Simulation summary

Compound; Symmetry; System; Theory; Remark; Result
Si; -; As-Si pair (As(Si)–Si(i)), total magnetization (μB): 0 for q = +1, 1 for q = 0; DD-r²SCAN; it has rearranged away from the named sites; "transition level ε(+1/0) measured from the VBM 0.29 eV; transition level ε(+1/0) measured down from the CBM 0.86 eV"
OsAl; Pm-3m; In atom occupying an Al lattice site (In(Al)); PBEsol on r²SCAN geometries; not checked against measurements; In impurity formation energy, referenced to bulk In and bulk Al 2.47 eV
exchange reaction TiH3F(g) + SiH4(g) → TiH4(g) + SiH3F(g); -; -; transition-state theory with Eckart tunneling on PW6B95-D3(BJ)//ωB97X-D3(BJ); not checked against measurements; "log10 k_HPL at 100 °C (k in cm³/molecule/s) -26.5; log10 k_HPL at 200 °C (k in cm³/molecule/s) -23.0; log10 k_HPL at 300 °C (k in cm³/molecule/s) -20.9; log10 k_HPL at 400 °C (k in cm³/molecule/s) -19.5"
a-Hf0.5Zr0.5O2/a-SiO2 stack; -; "Hf atom (bonded to 6 O at 2.02 to 2.22 Å and 1 H at 2.20 Å; bonded to the added H; 3.4 Å into the amorphous Hf0.5Zr0.5O2 from the interface) at interstitial H (charge -2; spin moment 1 μB; 4.5 Å into the amorphous Hf0.5Zr0.5O2 from the interface) in a stack"; r²SCAN ΔSCF on HSE06 geometries; "atoms' shifts narrowly missed their lab check; one small model of the interface; the mean of any spin-split line; includes a wider rearrangement of the stack; includes a move of the unpaired electrons, which photoemission may not show; the frozen core made Hf's shifts 21% too large in test molecules"; Hf 4f chemical shift relative to the same atom in the absence of the defect -0.88 eV